Computed values

Within RPBE, the Sc5Hg2B8 (0001) surface [#164] (remark: on (0001), next to Hg) is found to have a dissociative adsorption barrier of gas-phase O2 (RPBE) of 0.94 eV, a RPBE energy barrier for O2 dissociation from the molecularly adsorbed state of 1.07 eV, a DFT-RPBE transition state energy for dissociative chemisorption of O2 of 0.94 eV and a DFT-RPBE energy of side-by-side O2 dissociation products of 0.26 eV.
Within RPBE, the Ni13Pd2 (2 1 -3) surface [#2] (remark: on (21−3), with the saddle 1.27 eV below the gas) is found to have a dissociative adsorption barrier of gas-phase O2 (RPBE) of 0.00 eV.
Within RPBE, the K2Ag2PdTe3 (0 0 1) surface [#129] (remark: on (001), next to K and Te) is found to have a dissociative adsorption barrier of gas-phase O2 (RPBE) of 0.48 eV, a RPBE energy barrier for O2 dissociation from the molecularly adsorbed state of 0.94 eV, a DFT-RPBE transition state energy for dissociative chemisorption of O2 of 0.48 eV and a DFT-RPBE energy of side-by-side O2 dissociation products of -1.15 eV.
Within RPBE, the Pt2Ag3 (0001) surface [#166] (remark: on (0001), next to Ag) is found to have a dissociative adsorption barrier of gas-phase O2 (RPBE) of 1.51 eV, a DFT-RPBE transition state energy for dissociative chemisorption of O2 of 1.51 eV and a DFT-RPBE energy of side-by-side O2 dissociation products of 1.18 eV.
Within RPBE, the Cu3As (1 1 0) surface [#220] (remark: on (110), with the saddle 0.20 eV below the gas) is found to have a dissociative adsorption barrier of gas-phase O2 (RPBE) of 0.00 eV.
Within RPBE, the Cs2Ag2PdTe3 (0 0 1) surface [#11] (remark: on (001), next to Ag, Cs and Te) is found to have a dissociative adsorption barrier of gas-phase O2 (RPBE) of 0.30 eV, a RPBE energy barrier for O2 dissociation from the molecularly adsorbed state of 0.67 eV and a DFT-RPBE transition state energy for dissociative chemisorption of O2 of 0.30 eV.
Within RPBE, the MnP-type PtGe (0 1 1) surface [#62] (remark: on (011), nearest to Ge) is found to have a dissociative adsorption barrier of gas-phase O2 (RPBE) of 0.02 eV.
Within RPBE, the (110) surface of K2MgAu9 [Pmmm] (remark: on the KAu side of (110)) is found to have a dissociative adsorption barrier of gas-phase O2 (RPBE) of 0.00 eV.